Computed values

CNH6F (No. 160) was studied in vdW-DF3-opt1, where its volume per atom equals 8.2 A^3/atom.

Within HSE06, ordered Sn0.1Si0.9 (No. 44) (fixed GeSi9 cell) is found to have a calculated energy band gap of 0.67 eV.